Calculated properties

At the DFT (r2SCAN) level, Ta4NbOs3 in Pmmm shows a magnetization M of 0.00 μ_B/atom.

At the DFT (r2SCAN) level, In$_{6}$O$_{12}$W in #148 shows a magnetization M of 0.00 μ_B/atom.

According to DFT (r2SCAN), Na3Ge3Mo2O12 in Ia-3d has a magnetization M of 0.15 μ_B/atom.

At the DFT (r2SCAN) level, Ba$_{3}$NSn in #194 shows a magnetization M of 0.17 μ_B/atom.

At the DFT-PBEsol level, HfZr5N5 in C2/m shows a magnetization M of 0.00 μ_B/atom.

At the DFT (r2SCAN) level, Ga$_{20}$MoO$_{48}$Sc$_{11}$ in #22 (remark: the magnetic order is undecided) shows a magnetization M of 0.01 μ_B/atom.

At the r2SCAN+rVV10 level, Ba$_{2}$Li$_{3}$N$_{4}$Nb in #15 shows a magnetization M of 0.00 μ_B/atom.

At the DFT (r2SCAN) level, BMn$_{2}$Pd$_{6}$ in #123 shows a magnetization M of 1.03 μ_B/atom.

According to DFT (r2SCAN), O$_{3}$PbSr in #2 has a magnetization M of 0.00 μ_B/atom.

At the r2SCAN+rVV10 level, LaSbTe in P4/nmm shows a magnetization M of 0.00 μ_B/atom.

According to DFT (r2SCAN), Er2PbC in P63/mmc (remark: 4f moments left out) has a magnetization M of 0.00 μ_B/atom.

At the DFT (r2SCAN) level, ErGeRh in #62 (remark: 4f moments left out) shows a magnetization M of 0.00 μ_B/atom.